Ag / DFT-PBE / density of states within about 0.2 eV of the Fermi level 0.275 states/eV per atom / mean Fermi velocity 13.90 10⁵ m/s / shear modulus (Hill average) 27.13 GPa / Young's modulus (Hill average) 74.09 GPa / elastic constant C11 111.0 GPa / elastic constant C12 81.84 GPa; vs experiment: shear modulus 28 GPa (single crystal), Young's modulus 75.8 GPa (fcc), C11 120 GPa (fcc, single crystal, 298 K), C12 89.7 GPa (fcc, single crystal, 298 K)
Al2Rh (No. 123) / DFT-PBEsol / density of states within about 0.2 eV of the Fermi level 0.414 states/eV per atom / mean Fermi velocity 7.323 10⁵ m/s / shear modulus (Hill average) 68.77 GPa / Young's modulus (Hill average) 176.9 GPa / elastic constant C11 261.3 GPa / elastic constant C12 42.91 GPa
BiInAg6 (No. 25) / PBE+D3 / density of states within about 0.2 eV of the Fermi level 0.314 states/eV per atom
Hf3ZrO8 (Pmm2) / DFT (LDA) (remark: doubtful) / hole mass (harmonic mean over directions) 1.193 m_e
Sc2InN3 (C2/m) / DFT (LDA) / shortest distance from Sc to its first shell of neighbours 2.155 Å / longest distance from Sc to its first shell of neighbours 2.270 Å
CoAu3AgCd3 (P4mm), -1.6% uniaxial strain along [001] / DFT-PBE / density of states within about 0.2 eV of the Fermi level 0.556 states/eV per atom / spin polarisation near the Fermi level -47.99 % / largest spin moment on one atom 1.527 μB / energy relative to the unstrained cell 0.468 meV/atom / uniaxial stress, positive in tension -0.485 GPa
SrCuH3 (No. 221) / DFT-PBEsol / density of states within about 0.2 eV of the Fermi level 0.051 states/eV per atom / shear modulus (Hill average) 46.78 GPa / Young's modulus (Hill average) 116.4 GPa / elastic constant C11 123.7 GPa / elastic constant C12 51.60 GPa / elastic constant C44 55.68 GPa
Mg2GeSiO6 (R3) / DFT (r2SCAN) / mean electron effective mass 0.42 m_e